Simulation summary

SrAu<sub>4</sub>Zn<sub>6</sub> (P-6m2), Cd incorporated on the Au sublattice (9-fold site), 12.5% Cd-doped by MS-B86bl -> D(E) averaged from about 0.4 eV below to about 0.4 eV above E<sub>F</sub> 0.362 states/eV per atom
Al<sub>3</sub>VO<sub>6</sub> (Cm) by SevenNet-0 (machine-learned potential) -> atomic volume 9.6 Å³/atom
NaPrS<sub>2</sub> (R-3m), (11-20) facet, film 6.1 angstroms in thickness by DFT (PBEsol) -> mean nearest-neighbour distance 2.733 angstrom, height difference between the highest and lowest nuclei in the film 3.974 angstrom, shortest nearest-neighbor distance 2.686 angstrom
V<sub>8</sub>Au (I4/mmm), (100) facet, film 13.3 angstroms in thickness by MACE-MPA-0 (machine-learned potential) -> surface energy 2.58 J/m²